| Crystal | Case | Method | Remark | Log10 of the equilibrium fractional coverage by the intact molecule, ignoring reactions (400 °C) |
|---|---|---|---|---|
| dried amorphous SiO2 surface exposing strained Si sites (free OH density 1.4 nm⁻²) | MoCl5 adsorbed on a full inhibitor layer of (dimethylamino)trimethylsilane (bound by SiMe3(NMe2) → SiC3H9* + C2H6N*; 0.7 per nm²), surface cell area 1.45 nm², p = 10 Pa | transition-state theory on optB88-vdW//r2SCAN+rVV10 | not checked against measurements; one patch of a glass that a learned potential made; the slab has a lower form; with estimated vibrations | -5.1 |